Calculated properties

- Ca₄Sn₃S₅ [I4/mmm]: r²SCAN+rVV10 net magnetization 0.00 μB/atom
- lanthanum stannate [Fd-3m], temperature: 300: Boltzmann equation in PET-MAD, on a structure that the potential relaxed and DFT didn't off-diagonal share of the lattice thermal conductivity at 300 K in an MLIP-based BTE calculation 7.46 %, fractional four-phonon scattering rate Γ4/Γ_tot of heat-carrying phonons at 300 K from the Boltzmann transport equation (BTE) using an ML interatomic potential 7.1 %, phonon mean free path at 50% cumulative lattice thermal conductivity at 300 K (BTE, machine-learning potential) 73.5 nm, aa component of the lattice thermal conductivity tensor at 300 K (phonon Boltzmann equation, ML interatomic potential) 6.14 W m-1 K-1, lattice thermal conductivity along the b axis at 300 K from the Boltzmann transport equation with a machine-learning potential 6.14 W m-1 K-1, lattice contribution to the c-axis thermal conductivity at 300 K from Boltzmann transport theory with a machine learning potential (MLP) 6.14 W m-1 K-1
- NbMnB₄ [Immm]: DFT (r2SCAN) (remark: the magnetic order is undecided) net magnetization 0.57 μB/atom
- Sr₂Mg₂As₃ [C2/m]: r²SCAN+rVV10 volume 25.7 Å^3/atom